Computed values

We ran DFT (r2SCAN) on NaRuO2 (sodium ruthenium oxide) (C2/m, no. 12) and found that its plasmonic figure of merit −ε′/ε″ at 633 nm is 0.00, its reflectance (633 nm) is 19 %, its luminous transmittance in daylight (10 nm film) is 92 %, its reflectance difference between polarizations at 633 nm is 16 points, its average interband ε2 from 800 to 2500 nm is 8.9 and its mean absorption cross section per unit volume of a small sphere in water at wavelengths from 700 to 1350 nm is 11.2 μm² per μm³.
We ran DFT (r2SCAN) on Ca2As (calcium arsenide) (I4/mmm, no. 139) and found that its plasmonic figure of merit −ε′/ε″ at 633 nm is 0.00, its reflectance (633 nm) is 28 %, its luminous transmittance in daylight (10 nm film) is 62 %, its reflectance difference between polarizations at 633 nm is 7 points, its average interband ε2 from 800 to 2500 nm is 3.1 and its mean absorption cross section per unit volume of a small sphere in water at wavelengths from 700 to 1350 nm is 2.6 μm² per μm³.
We ran r²SCAN+rVV10 on LuScH2Cl2 (R3m) and found that its plasmonic figure of merit −ε′/ε″ at 633 nm is 0.00, its reflectance (633 nm) is 31 %, its luminous transmittance in daylight (10 nm film) is 48 % and its reflectance difference between polarizations at 633 nm is 10 points.
When Na2Cd3SnAs4 (sodium cadmium tin arsenide) (Cm, no. 8) is calculated with r²SCAN+rVV10, the plasmonic figure of merit −ε′/ε″ at 633 nm is 0.00, the reflectance (633 nm) is 34 %, the luminous transmittance in daylight (10 nm film) is 45 %, the reflectance difference between polarizations at 633 nm is 2 points, the average interband ε2 from 800 to 2500 nm is 2.7 and the mean absorption cross section per unit volume of a small sphere in water at wavelengths from 700 to 1350 nm is 1.8 μm² per μm³.
We ran DFT (r2SCAN) on pyrite-type PtSb2 (Pa-3) and found that its plasmonic figure of merit −ε′/ε″ at 633 nm is 0.00, its reflectance (633 nm) is 56 %, its luminous transmittance in daylight (10 nm film) is 11 %, its reflectance difference between polarizations at 633 nm is 0 points, its average interband ε2 from 800 to 2500 nm is 14.5 and its mean absorption cross section per unit volume of a small sphere in water at wavelengths from 700 to 1350 nm is 1.8 μm² per μm³.
We ran DFT (r2SCAN) on NbP2 (niobium diphosphide) (C2/m, no. 12) and found that its plasmonic figure of merit −ε′/ε″ at 633 nm is 0.00, its reflectance (633 nm) is 48 %, its luminous transmittance in daylight (10 nm film) is 22 %, its reflectance difference between polarizations at 633 nm is 2 points, its average interband ε2 from 800 to 2500 nm is 14.0 and its mean absorption cross section per unit volume of a small sphere in water at wavelengths from 700 to 1350 nm is 2.6 μm² per μm³.
When orthorhombic TiNiSi (Pnma, no. 62) is calculated with DFT (r2SCAN), the plasmonic figure of merit −ε′/ε″ at 633 nm is 0.00, the reflectance (633 nm) is 55 %, the luminous transmittance in daylight (10 nm film) is 21 %, the reflectance difference between polarizations at 633 nm is 14 points and the a* − b* is -3.